Q: What does r²SCAN give for hexagonal Zn15Cu (P-6m2)?
A: The unscreened plasma energy of free electrons is 7.44 eV, the least unscreened plasma energy over polarisations is 7.03 eV, the lowest plasmon is 12.64 eV, the plasmonic quality −ε1/ε2 at 633 nm is 0.35, the sunlight absorbed by an opaque piece is 24 % and the daylight through a 10 nm film is 6 %.

Q: What does r2SCAN shifted to the HSE06 gap give for LaTiO3Br (C2/m)?
A: The onset of direct absorption at 1 per μm is 4.57 eV, the theoretical onset above band gap is 0.00 eV, the onset of direct absorption at 10 per μm is 4.88 eV, the direct absorption at 589 nm is 0.00 per μm and the efficiency of an ideal solar cell 0.5 μm thick by direct absorption is 0.0 %.

Task: estimate the r2SCAN+rVV10 result for Sr2RhAs2 (C2/m).
Answer: electrons per atom (filled shells, Rh 4d) 8.5, band centre from the Fermi level (filled shells, Rh 4d) -2.55 eV, electrons per atom (filled shells, As 4s) 1.7, band centre from the Fermi level (filled shells, As 4s) -10.71 eV, electrons per atom (filled shells, As 4p) 4.2 and band centre from the Fermi level (filled shells, As 4p) -2.64 eV

Q: What does r2SCAN+rVV10 give for orthorhombic MgTbCsTe3 (Cmcm) (remark: 4f levels left out)?
A: The energy above hull is 0.0 meV/atom, the density is 5.21 g/cm³ and the formation energy with spin-orbit coupling is -1.456 eV/atom.

Task: estimate the r²SCAN result for orthorhombic La3Ge3Si2 (Cmcm).
Answer: width of hyperbolic range 0.00 eV and mean interband ε2 from 800 to 2500 nm 43

Task: estimate the r2SCAN+U result for rhombohedral NpZnMg2O6 (R3).
Answer: electrons per atom (filled shells, O 2p) 4.9 and band centre from the valence band top (filled shells, O 2p) -2.30 eV

Q: What does r²SCAN give for orthorhombic HfMnZnS4 (Imma)?
A: The theoretical band gap is 0.0 eV.

Task: estimate the r2SCAN+rVV10 result for RbAlBr4 (Pnma).
Answer: quadrupole coupling size (Al) 0.937 MHz and highest NQR line (Al) 0.260 MHz

Q: What does r2SCAN+rVV10 give for tetragonal RhLa5S4 (I4/mmm)?
A: The absorption of a small sphere in water (400 to 700 nm) is 25 μm²/μm³ and the absorption of a small sphere in water (700 to 1350 nm) is 14 μm²/μm³.

Q: What does r²SCAN give for hexagonal Al3Ba4Ge5 (P-6m2)?
A: The interband ε2 (0.5 eV) is 9.0, the interband ε2 (0.75 eV) is 16, the interband ε2 (1 eV) is 18, the interband ε2 (1.25 eV) is 12, the interband ε2 (1.5 eV) is 10 and the interband ε2 (2 eV) is 12.

Q: What does r²SCAN give for orthorhombic Cu2PdMg8 (Immm)?
A: The unscreened plasma energy of free electrons is 6.13 eV, the least unscreened plasma energy over polarisations is 5.63 eV, the lowest plasmon is 11.96 eV, the plasmonic quality −ε1/ε2 at 633 nm is 0.35, the sunlight absorbed by an opaque piece is 23 % and the daylight through a 10 nm film is 19 %.

Task: estimate the r²SCAN result for Nb2Co5GaB2 (P4/mbm).
Answer: field gradient Vzz (Nb) 6.74 ×10²¹ V/m², field gradient's asymmetry (Nb) 0.19, quadrupole coupling size (Nb) 52.2 MHz, highest NQR line (Nb) 8.67 MHz, field gradient Vzz (Ga) 3.21 ×10²¹ V/m² and field gradient's asymmetry (Ga) 0.00

Task: estimate the r2SCAN shifted to the HSE06 gap result for monoclinic PuTb2Ca3N6 (C2/m).
Answer: refractive index at 589 nm (along b) 2.97, refractive index at 589 nm (nearly perpendicular to the ab plane) 2.73 and refractive index at 589 nm (at 9° from a) 3.00

Task: estimate the r²SCAN result for tetragonal IrSrGe2Si (I4mm).
Answer: mean Bader basin volume (Sr) 17.5 Å³, mean Bader basin volume (Ir) 25.2 Å³, mean Bader basin volume (Ge) 18.6 Å³ and mean Bader basin volume (Si) 18.1 Å³

Task: estimate the r2SCAN+rVV10 result for AsP (P21/m).
Answer: volume 24 Å³ per atom

Q: What does r²SCAN give for tetragonal Ni2BaP2 (I4/mmm)?
A: The plasma frequency is 4.96 eV, the rms Fermi velocity is 5.16 ×10⁵ m/s, the resistivity times mean free path is 10.7 ×10⁻¹⁶ Ω m², the lowest plasma frequency is 3.07 eV, the highest plasma frequency is 5.67 eV and the resistivity times mean free path along best axis is 8.17 ×10⁻¹⁶ Ω m².

Task: estimate the r²SCAN result for rhombohedral InPd2Mg2 (R-3m).
Answer: nearest neighbours (Mg–Pd) 2.71 Å and nearest neighbours (Pd–In) 2.81 Å

Task: estimate the HSE06 result for B1 CeAs.
Answer: theoretical band gap 0.0 eV

In experiments on Pr (P63/mmc), the transverse speed of sound is 1.4 km/s. In experiments on Pr (α, P63/mmc), the Debye temperature is 153 K (from elastic constants, at 0 K). In experiments on Pr (α-La type (dhcp), P63/mmc), the longitudinal speed of sound is 2660 m/s.
Task: estimate the r²SCAN result for face-centered cubic Pr (remark: metallic, and in good metals electrons carry most of the heat).
Answer: bulk over shear modulus 2.16, longitudinal sound speed 2.84 km/s, transverse sound speed 1.52 km/s, mean sound speed 1.70 km/s, Debye temperature 152 K and minimum lattice thermal conductivity 0.30 W/(m K)

Task: estimate the r²SCAN result for orthorhombic GaCuCa (Imm2).
Answer: mean Bader basin volume (Ca) 14.0 Å³, mean Bader basin volume (Cu) 20.8 Å³ and mean Bader basin volume (Ga) 23.5 Å³

Task: estimate the r²SCAN result for CoPSe (P21/c).
Answer: r2SCAN gap without the coupling 0.30 eV

Task: estimate the r²SCAN result for tetragonal Ag2Mg4Ba (P42/mnm).
Answer: colour CIELAB (L*) 88, colour CIELAB (a*) -3, colour CIELAB (b*) -1 and colour CIELAB (C*) 3

Task: estimate the r²SCAN result for monoclinic U2PaNa3N6 (C2/m).
Answer: net magnetic moment 0.0 μB per atom

Task: estimate the r2SCAN with spin–orbit coupling result for monoclinic C14H18MgO6 (P21/c).
Answer: r2SCAN gap with the coupling 3.46 eV